DFT results

Q: What does r2SCAN+rVV10 give for the band of the symmetric Mo-Cl stretch of Cl bonded to Mo (one mode per cell) at the reacting site before the step O-MoCl4* + H2O + H2O → O-MoCl3(OH)* + HCl + H2O (earlier: MoCl5 binds at O-H and loses Cl as HCl) on Q³ α-cristobalite SiO2(101) surface (4.9 SiOH nm⁻²) (1.6 nm² cell)?
A: The mean length of the stretching bonds is 2.253 Å and the Cartesian force constant between the bond's two atoms (along the bond) is 14.1 eV/Å².

Task: estimate the rev-vdW-DF2 result for the band of the symmetric Si-C stretch of CH3 bonded to Si (one mode per cell) at the reacting site after the step O-H* + SiMe3(NMe2) → O-SiMe3* + HNMe2 on hydroxylated (001) face of monoclinic-phase HfO2 with bridge-bonded OH at an areal density of 7.6 nm⁻² (1.1 nm² cell) (remark: the product may have lower forms).
Answer: mean length of the stretching bonds 1.879 Å

Task: estimate the r2SCAN+rVV10 result for the band of the Ge-Si stretch of SiH3 bonded to Ge (one mode per cell) at the reacting site after the step SiH4(g) → SiH3* + H* (at the two atoms of one dimer (bare Ge and bare Ge)) on Si(001)-(2×1) slab with the remaining surface sites passivated by hydrogen (2.4 nm² cell) (remark: the product may have lower forms).
Answer: mean length of the stretching bonds 2.370 Å and Cartesian force constant between the bond's two atoms (along the bond) 8.7 eV/Å²

Q: What does GGA-PBEsol give for the band of the Ge-Si stretch of SiH3 bonded to Ge (one mode per cell) at the reacting site before the step SiH3* → SiH* + H2(g) (at two bonded surface atoms (Ge-SiH3 and Ge-H)) on Ge(110) surface with all other sites capped by H (1.4 nm² cell)?
A: The mean length of the stretching bonds is 2.394 Å.

Task: estimate the rev-vdW-DF2 result for the band of the Si-N stretch of NH2 bonded to Hf and Si (mixed with the motion of the slab's own bonds; one mode per cell) at the reacting site after the step N-H* + Hf(NMe2)4 → N-Hf(NMe2)3* + HNMe2 on β-Si3N4(0001) with 6.0 NH2 and 6.0 NH per nm² (1.5 nm² cell) (remark: the product may have lower forms).
Answer: mean length of the stretching bonds 1.773 Å

Q: What does r2SCAN+rVV10 give for the band of the Ga-O stretch of OH bonded to Ga (one mode per cell) at the reacting site after the step H2O(g) → OH* + H* (at an adatom and the nearest rest atom (bare Ga and bare Ga)) on clean GaN(0001)-2×2 with Ga adatoms (1.0 nm² cell) (remark: the product may have lower forms)?
A: The mean length of the stretching bonds is 1.819 Å and the Cartesian force constant between the bond's two atoms (along the bond) is 17.2 eV/Å².

Q: What does rev-vdW-DF2 give for the band of the O-H stretch of weakly hydrogen-bonded OH bonded to two Al (2 modes per cell) at the reacting site after the step O-H* + O-MoF5* → (O)2MoF4* + HF (earlier: MoF6 binds at O-H and loses F as HF) on hydroxylated α-Al2O3(0001) surface with 15.3 bridging OH groups per nm² (1.4 nm² cell) (remark: the product may have lower forms)?
A: The mean length of the stretching bonds is 0.973 Å.